First-principles data

In experiments on Al2S3 (R-3c), the density is 2.36 g/cm³ (γ). In experiments on Al2S3 (P61), the cohesive energy is 4.59 eV per atom (heats of formation). According to r2SCAN+rVV10, Al2S3 in No. 167 has a ρ of 2.92 g/cm3, a formation energy with respect to competing phases of 27 meV per atom and a crystal binding energy relative to isolated atoms of 4.57 eV atom⁻¹.
According to r2SCAN+rVV10, Ag2In2Te3Se in No. 5 has a ρ of 5.89 g/cm3, a formation energy with respect to competing phases of 6 meV per atom and a crystal binding energy relative to isolated atoms of 3.08 eV atom⁻¹.
At the r2SCAN+U level, CaV3O6 in No. 137 shows a ρ of 4.61 g/cm3, a formation energy with respect to competing phases of 44 meV per atom and a DOS(E_F) of 0.14 per eV per atom.
According to r2SCAN+D4, SeF4 in No. 19 has a ρ of 3.40 g/cm3 and a formation energy with respect to competing phases of -145 meV per atom.